Calculated properties

| formula | space group | theory | formation energy [eV per atom] |
|---|---|---|---|
| Er2NdTl3S6 | C2/m | r2SCAN+rVV10 | -1.72 |
| RhMgTeO6 | P-31c | DFT-r2SCAN | -1.45 |
| Mn2Fe3Ga3 | Pmmm | DFT-r2SCAN | -0.13 |
| Ir2ZrY2 | Immm | DFT-r2SCAN | -0.82 |
| Sn3Ca5Sr2N2 | Cmmm | DFT-r2SCAN | -0.89 |
| CoNi15Zn4 | P4/mmm | DFT-r2SCAN | -0.09 |
| Rh3Y3Si2 | Pnma | DFT-r2SCAN | -1.07 |
| ZrSeS | Pmn2_1 | r2SCAN+rVV10 | -1.68 |